Crystal & Symmetry & Case & Theory & Remark & Result \\
\hline
layered perovskite TiSr$_{2}$O$_{4}$ & - & shear strain of +4.5% between the [110] and [001] directions & r2SCAN meta-GGA & doubtful & effective mass of electrons 0.65 m0 \\
MgLi2SiTe4 & I-42m, #121 & - & HSEsol & - & strong-absorption onset (α = 10 μm⁻¹) 2.983 eV; reflectance at 589 nm 19.84 %; optical constant n at 589 nm 2.606; k (589 nm) 0.000; optical constant n at 193 nm 2.429; k (193 nm) 2.131 \\